First-principles data

Crystal	Case	Theory	Remark	Shortest Hf-O bond distance [angstrom]	Hf-O bond length (max) [angstrom]	Bonded Hf–F distance [angstrom]	Bonded Hf–H distance [angstrom]
amorphous HfO$_2$ with 6.7 F atoms/nm²	surface Hf atom (bonded to 5 O, F and H; 3.4 Å below the adsorbate-free surface's top heavy atom) beside intact adsorbed SiHMe3, surface coverage 0.84 nm⁻²	r²SCAN+rVV10	one small patch, and a learned potential made the glass; the surface is metastable, as it has a lower form	1.96	2.50	2.10	2.18